Computed values

| compound | space group | case | functional | remark | result |
|---|---|---|---|---|---|
| trigonal ZnSbAsO6 | P-31c, No. 163 | (10-13) face, top layer half a plane of O, then SbO2, Zn, SbO2, 2 O and O, from the bulk band edges | HSE06 | - | electron affinity χ 5.17 eV |
| polar orthorhombic HfO2 | - | oxygen vacancy migration, doubly positive | r2SCAN | not checked against measurements | 1NN hop barrier (d = 2.52 Å) 0.55 eV |